{"formula": "Fe6Ga5", "sg": "C2/m", "case": "(11-1) surface, ending in half a plane of Ga over Fe, Ga, Fe, Ga, Fe, 2 Ga and Fe", "xc": "r²SCAN", "work function Φ [eV]": 4.2}
{"formula": "monoclinic ZrO2", "sg": "P21/c", "case": "C on O's site, site 4e at 0.43 0.17 0.66", "xc": "HSE06", "remark": "further charges may be stable", "(+3/+4) charge transition level above the VBM [eV]": 2.52, "(+3/+4) charge transition level below the CBM [eV]": 2.74, "(+2/+3) charge transition level above the VBM [eV]": 3.07, "(+2/+3) charge transition level below the CBM [eV]": 2.19, "(+1/+2) charge transition level above the VBM [eV]": 3.08, "(+1/+2) charge transition level below the CBM [eV]": 2.18}
{"formula": "tetragonal Al₂PdRu", "sg": "P4/mmm, #123", "case": "(110)-oriented surface, top layer Al2PdRu, then Al2PdRu", "xc": "r²SCAN", "work function Φ [eV]": 4.8}
{"formula": "triclinic ScAu₃O₆", "sg": "P1̄, #2", "case": "Sc vacancy", "xc": "HSE06", "remark": "further charges may be stable", "(-3/-2) charge transition level above the VBM [eV]": 1.42, "(-3/-2) charge transition level below the CBM [eV]": 1.11}
{"formula": "GaAl4P5", "sg": "Imm2", "case": "(010) surface, ending in GaP over AlP and, on the other side, ending in AlP over AlP, AlP and AlP", "xc": "r²SCAN", "mean specific surface energy [J/m^2]": 0.96, "energy of the lowest unoccupied surface state below the CBM [eV]": 0.47, "mean direction-averaged surface stress (tensile positive) [N/m]": 0.6}
{"formula": "monoclinic PtTeSe₄", "sg": "C2/m, #12", "case": "Se vacancy, 4i site, fractional coordinates 0.13, 0, 0.35, growth regime where this defect forms most readily", "xc": "r²SCAN+rVV10 with HSE06 band edges", "remark": "further charges may be stable", "formation energy for EF in the middle of the band gap [eV]": 0.85}
{"formula": "monoclinic Gd₂O₃", "xc": "r²SCAN", "energy above the convex hull [meV per atom]": 21, "atomization energy per atom [eV/atom]": 7.01, "mass density [g/cm³]": 8.32, "expt.": "density = 8.298 g/cm³ (monoclinic)"}
{"formula": "CdTe0.371Se0.629", "sg": "F-43m", "case": "random alloy", "xc": "r²SCAN+rVV10", "energy of mixing [meV per atom]": 9.3, "regular-solution interaction parameter [eV per shared site]": 0.079, "mass density [g/cm³]": 5.69, "unit-cell volume increase over the Vegard value [%]": -0.2}
{"formula": "orthorhombic AgAsF₇", "sg": "Pnma, #62", "case": "(001)-oriented surface, top layer 2 F (out of AsF₂), then F, As (out of AsF₂) and F", "xc": "r²SCAN", "local magnetic moment of the topmost Ag atoms [μ_B]": 0.42}
{"formula": "tetragonal LiBO₂", "case": "B vacancy", "xc": "r²SCAN with HSE06 band edges", "number of unpaired electrons per defect of charge +3": 0.00, "number of unpaired electrons per defect of charge +2": 1, "number of unpaired electrons per defect of charge +1": 0.00, "number of unpaired electrons per defect of charge -2": 1, "number of unpaired electrons per defect of charge -3": 0.00}
{"formula": "orthorhombic ThSrBr₆", "sg": "Pmma, #51", "case": "Th on the Sr site", "xc": "r²SCAN+rVV10 with HSE06 band edges", "remark": "further charges may be stable", "spectral width of the emission at T = 300 K (h⁺ capture, initial q = +1) [eV]": 0.40}
{"formula": "shannonite (Pb₂O₄C)", "case": "neutral Pb vacancy, Wyckoff 4a, (x, y, z) = (0.05, 0.24, 0.65), Pb-rich chemical potentials", "xc": "r²SCAN", "change in total magnetization [μ_B]": 0.0}
{"formula": "orthorhombic-I HfO₂", "sg": "Pbca, #61", "case": "S-on-O substitution, multiplicity 8, Wyckoff letter c, fractional position 0.13, 0.71, 0.37", "xc": "r²SCAN with HSE06 band edges", "remark": "further charges may be stable", "(+2/+4) charge transition level above the VBM [eV]": 1.27, "(+2/+4) charge transition level below the CBM [eV]": 4.70, "(0/+2) charge transition level above the VBM [eV]": 1.87, "(0/+2) charge transition level below the CBM [eV]": 4.10}
{"formula": "CuAu-I ordered In₀.₅Ga₀.₅As", "case": "complex formed by H at an interstitial site and a C-on-As substitution, alloy with ordered site occupancy", "xc": "HSE06", "Eb (positive if bound) for Fermi level at the valence band maximum [eV]": 1.48, "Eb (positive if bound) for Fermi level in the middle of the gap [eV]": 1.48, "Eb (positive if bound) for Fermi level at the conduction band minimum [eV]": 1.48, "Eb (positive if bound) for neutral defects [eV]": 2.11}
{"formula": "orthorhombic VCoSe₃", "sg": "Ama2, #40", "xc": "r²SCAN+rVV10", "monolayer electron affinity χ [eV]": 5.24, "overall nucleus-to-nucleus thickness of the 2D sheet [Å]": 7.56, "basal spacing of the crystal [Å]": 10.62, "shortest interlayer contact [Å]": 3.57}
{"formula": "ZnO", "case": "complex formed by a Sn-on-Zn substitution and a Li-on-Zn substitution", "xc": "HSE06", "remark": "Li_Zn probably holds its hole too weakly here", "Eb (positive if bound) for Li_Zn⁻¹ + Sn_Zn⁺² -> (Li_Zn-Sn_Zn)⁺¹ [eV]": 1.11}
{"formula": "YCoGe", "sg": "Pnma", "case": "(001) surface, ending in Y over Ge", "xc": "r²SCAN", "direction-averaged surface stress (tensile positive) [N/m]": 1.8}
{"formula": "cubic CdNi₄Nd", "sg": "F4̄3m, #216", "case": "(100)-oriented surface, top layer half a layer of Nd, then 2 Ni", "xc": "r²SCAN", "vertical relaxation of surface neodymium (negative towards the centre of the slab) [Å]": -0.14}
{"formula": "trigonal SnSrTeO₆", "sg": "P312, #149", "case": "self-trapped hole (STH)", "xc": "r²SCAN", "energy gain of the trapped state over the delocalized state [eV]": 0.77, "energy level above the valence band maximum [eV]": 2.05, "strain energy of the distorted lattice [eV]": 1.28, "activation energy for hopping [eV]": 0.21}
{"formula": "monoclinic C₂H₄LiO₅P", "sg": "P2₁/c, #14", "case": "(010)-oriented surface, top layer H, then Li, from the bulk band edges", "xc": "r²SCAN+rVV10", "E_vac − E_VBM [eV]": 7.2}
{"formula": "4H-SiC", "case": "complex formed by Si on the C site and a P-on-C substitution", "xc": "HSE06", "remark": "shallow levels aren't counted", "max. stable charge state [e]": 2, "lower limit of the stable charge-state range [e]": 1}
{"formula": "Mg3As2", "sg": "Ia-3", "case": "Mg vacancy", "xc": "HSE06", "remark": "further charges may be stable", "(-1/+2) charge transition level above the VBM [eV]": 0.37, "(-1/+2) charge transition level below the CBM [eV]": 1.68, "(-2/-1) charge transition level above the VBM [eV]": 0.72, "(-2/-1) charge transition level below the CBM [eV]": 1.33}
{"formula": "tetragonal NbTi₄C₄", "sg": "I4/m, #87", "case": "(110)-oriented surface, top layer TiC, then C and, on the other side, top layer Nb, then TiC", "xc": "r²SCAN", "mean specific surface energy [J/m^2]": 2.83, "mean direction-averaged surface stress (tensile positive) [N/m]": 1.4}
{"formula": "monoclinic CdMg₂Te₃", "sg": "Cc, #9", "case": "Cd on the Te site, crystallographic site 4a located at 0.37, 0.09, 0.12", "xc": "r²SCAN+rVV10 with HSE06 band edges", "number of unpaired electrons per defect of charge +2": 0.00, "number of unpaired electrons per defect of charge +1": 1, "number of unpaired electrons per defect of charge 0": 0.00, "number of unpaired electrons per defect of charge -1": 1}